Crystal  System  Method  Remark  Initial-state O 1s binding-energy shift (relative to its element's mean in the defect-free film) [eV]  Initial-state O 1s binding-energy shift (relative to the same atom without the defect) [eV]
amorphous In-Ga-Zn oxide (In:Ga:Zn = 2:3:1)  O atom (bonded to 1 In and 2 Ga; 3.29 Å from the defect) at an O vacancy holding one H (charge +1; as H on metal; the missing O was bonded to 2 In and 2 Ga; nearest metals Ga at 1.9 Å, Ga at 2.4 Å, In at 2.4 Å, In at 2.8 Å and In at 3.4 Å)  r2SCAN  not checked against measurements; a learned potential made the glass; without the cell's charged background, about 0.2 eV higher per unit of positive charge; with the core hole its sign may differ  0.23  0.05
amorphous InGaZnO4  O atom (bonded to 1 In, 2 Ga and 1 Zn; 2.81 Å from the defect) at an O vacancy holding one H (charge -1; as H on metal; the missing O was bonded to 1 In, 1 Ga and 1 Zn; nearest metals Ga at 1.7 Å, Zn at 1.7 Å, In at 2.4 Å, Ga at 2.6 Å and In at 2.9 Å)  r2SCAN  not checked against measurements; a learned potential made the glass; it may ionize in a larger cell; metals trap two of the electrons, and in HSE06 such forms are almost never as stable as charge +1; without the cell's charged background, about 0.2 eV higher per unit of positive charge; with the core hole its sign may differ  0.08  -0.15
amorphous In-Ga-Zn oxide (In:Ga:Zn = 3:1:1)  O atom (bonded to 2 In and 2 Ga; 3.02 Å from the defect) at an O vacancy (charge 0; the missing O was bonded to 1 In and 2 Ga; nearest metals In at 1.5 Å, Ga at 1.6 Å, Ga at 2.4 Å, Zn at 2.7 Å and In at 3.4 Å)  r2SCAN  not checked against measurements; a learned potential made the glass; with the core hole its sign may differ  0.23  -0.33
amorphous In-Ga oxide (In:Ga = 1:1)  O atom (bonded to 3 In; 3.35 Å from the defect) at an O vacancy with one H 2.1 Å away (charge -1; as H on metal; the missing O was bonded to 2 In and 1 Ga; the metals nearest to the vacant site are Ga at 1.6 Å, In at 2.0 Å, In at 2.2 Å, In at 3.7 Å and Ga at 3.7 Å)  r2SCAN  not checked against measurements; a learned potential made the glass; it may ionize in a larger cell; metals trap two of the electrons, and in HSE06 such forms are almost never as stable as charge +1; without the cell's charged background, about 0.2 eV higher per unit of positive charge; with the core hole its sign may differ  -0.29  0.01